With LAK on r²SCAN geometries, we obtain for an O atom (bonded to 1 In and 3 Zn; 3.54 Å from the defect) at an O vacancy holding one H (charge +1; as H on metal; the missing O was bonded to 2 In and 2 Zn; nearest metals In at 2.2 Å, Zn at 2.3 Å, Zn at 3.2 Å, In at 3.3 Å and Ga at 3.5 Å) in a-InGaZnO4 at a low density of 5.24 g/cm³ (remark: such values missed their lab check; a learned potential made the glass; includes a lasting rearrangement of the glass; the sign means little, as η is near 1) a nuclear quadrupole coupling constant C_Q of ¹⁷O of 1.77 MHz.
Calculations on an O atom (bonded to 3 In; 2.67 Å from the defect) at an O vacancy holding one H (charge +1; as H on metal; the missing O was bonded to 3 In and 1 Ga; nearest metals Ga at 1.8 Å, In at 2.3 Å, In at 2.4 Å, In at 2.8 Å and In at 3.7 Å) in a-InGaO (In:Ga = 3:1) with DFT-r2SCAN (remark: such values missed their lab check; a learned potential made the glass) yield a nuclear quadrupole coupling constant C_Q of ¹⁷O of 5.39 MHz and a η (EFG) of 0.63.
With DFT-r2SCAN, we obtain for an O atom (bonded to 1 Ga and 2 Zn at 1.79 to 2.00 Å) in amorphous In-Ga-Zn oxide (In:Ga:Zn = 1:3:6) (defect-free, quenched sample 2) (remark: such values missed their lab check; a learned potential made the glass) a nuclear quadrupole coupling constant C_Q of ¹⁷O of 4.95 MHz and a η (EFG) of 0.61.
Calculations on an O atom (bonded to 1 In and 3 Zn at 1.98 to 2.27 Å) in a-InZnO (In:Zn = 1:3) (defect-free, melt-quenched sample 4) with r²SCAN with semicore states (remark: such values missed their lab check; a learned potential made the glass) yield a nuclear quadrupole coupling constant C_Q of ¹⁷O of 2.02 MHz.
With HSE06 on r²SCAN geometries, we obtain for an O atom (bonded to 2 In and 1 Ga; 2.79 Å from the defect) at an O vacancy holding two H (charge +2; as one H on metal and a hydroxyl; the missing O was bonded to 1 In, 1 Ga and 2 Zn; nearest metals Ga at 1.7 Å, Zn at 2.1 Å, Zn at 2.3 Å, In at 2.8 Å and Ga at 3.5 Å) in amorphous phase of In-Ga-Zn-O with 1:3:2 cation stoichiometry (remark: such values missed their lab check; a learned potential made the glass) a nuclear quadrupole coupling constant C_Q of ¹⁷O of 5.65 MHz.
With HSE06 on r²SCAN geometries, we obtain for an O atom (bonded to 4 Zn; 2.86 Å from the defect) at an O vacancy holding one H (charge -1; as H on metal; the missing O was bonded to 1 In, 1 Ga and 2 Zn; nearest metals Zn at 1.6 Å, In at 1.6 Å, Zn at 2.1 Å, Zn at 2.4 Å and Ga at 2.9 Å) in amorphous phase of In-Ga-Zn-O with 1:1:4 cation stoichiometry (remark: such values missed their lab check; a learned potential made the glass; it may ionize in a larger cell; metals trap two of the electrons, and in HSE06 such forms are almost never as stable as charge +1) a nuclear quadrupole coupling constant C_Q of ¹⁷O of -2.57 MHz.
Calculations on an O atom (bonded to 4 In at 2.13 to 2.33 Å) in amorphous phase of In-Ga-Zn-O with 4:1:1 cation stoichiometry (defect-free, melt-quenched sample 4) with LAK on r²SCAN geometries (remark: such values missed their lab check; a learned potential made the glass) yield a nuclear quadrupole coupling constant C_Q of ¹⁷O of 1.96 MHz.
With HSE06 on r²SCAN geometries, we obtain for an O atom (bonded to 1 In and 2 Ga; 3.93 Å from the defect) at an O vacancy (charge 0; the missing O was bonded to 1 In, 1 Ga and 1 Zn; nearest metals Ga at 1.5 Å, In at 1.9 Å, Zn at 2.5 Å, Ga at 3.4 Å and Zn at 3.5 Å) in amorphous phase of In-Ga-Zn-O with 2:1:1 cation stoichiometry (remark: such values missed their lab check; a learned potential made the glass) a nuclear quadrupole coupling constant C_Q of ¹⁷O of 5.34 MHz.
Calculations on an O atom (bonded to 3 In and 1 Zn; 3.52 Å from the defect) at interstitial H (charge -1; as H on metal; nearest metals In at 1.8 Å, Zn at 1.8 Å, In at 3.0 Å, Zn at 3.1 Å and Zn at 3.2 Å) in amorphous phase of In-Ga-Zn-O with 2:1:2 cation stoichiometry with HSE06 on r²SCAN geometries (remark: such values missed their lab check; a learned potential made the glass; usually not the lowest form at this charge) yield a nuclear quadrupole coupling constant C_Q of ¹⁷O of 3.95 MHz.
Calculations on an O atom (bonded to 4 In at 2.14 to 2.22 Å) in amorphous In-Ga-Zn oxide (In:Ga:Zn = 10:1:1) (defect-free, quenched sample 3) with LAK on r²SCAN geometries (remark: such values missed their lab check; a learned potential made the glass; the sign means little, as η is near 1) yield a nuclear quadrupole coupling constant C_Q of ¹⁷O of -1.50 MHz.
With DFT-r2SCAN, we obtain for an O atom (bonded to 3 In at 2.05 to 2.16 Å) in amorphous In-Ga-Zn oxide (In:Ga:Zn = 2:3:1) (defect-free, quenched sample 2) (remark: such values missed their lab check; a learned potential made the glass) a nuclear quadrupole coupling constant C_Q of ¹⁷O of 5.85 MHz and a η (EFG) of 0.02.
Calculations on an O atom (bonded to 3 In; 1.81 Å from the defect) at interstitial H (charge -1; as a hydroxyl; nearest metals In at 2.6 Å, In at 2.7 Å, In at 3.0 Å, In at 3.2 Å and In at 3.2 Å) in a-In2O3 with DFT-r2SCAN (remark: such values missed their lab check; a learned potential made the glass; it may ionize in a larger cell; metals trap two of the electrons, and in HSE06 such forms are almost never as stable as charge +1; includes a lasting rearrangement of the glass; the sign means little, as η is near 1) yield a nuclear quadrupole coupling constant C_Q of ¹⁷O of -2.52 MHz and a η (EFG) of 0.97.